amorphous Si59Al25La16 oxynitride with 27% N | r2SCAN+rVV10 (remark: a learned potential made the glass) | density 3.489 g/cm³ | Young's modulus 110 GPa | mean coordination of the cations 4.54 | mean bond length 1.922 Å | formation energy -2.60 eV/atom
Mg0.5Si0.5O1.25N0.17 glass | r2SCAN meta-GGA (remark: a learned potential made the glass) | formation energy -2.681 eV/atom
Te45Ge28S17Se10 glass | r2SCAN+rVV10 (remark: a learned potential made the glass) | density 4.694 g/cm³ | Young's modulus 20.1 GPa | mean coordination 2.59 | mean bond length 2.521 Å | formation energy -0.0661 eV/atom
amorphous Si52C48 at 2.292 g/cm³ | r2SCAN+rVV10 (remark: a learned potential made the glass) | Young's modulus 175 GPa | mean bond length 1.935 Å | formation energy 0.334 eV/atom | pressure -8.8 GPa